Calculated properties

Formula; Case; Method; d_avg(Zr–Se) [angstrom]; d_avg(Zr–C) [angstrom]; Shortest Se···H contact between neighbouring molecules [angstrom]; Shortest C···H contact between neighbouring molecules [angstrom]; Closest intermolecular C···C contact [angstrom]
solid Zr(C5H5)2(CH3Se)2 (CH3Se has SMILES C[Se-]); molecular crystal, space group P41212, 4 formula units per primitive cell, hypothetical packing copied from the Hf analogue; rev-vdW-DF2; 2.646; 2.515; 2.81; 2.77; 3.45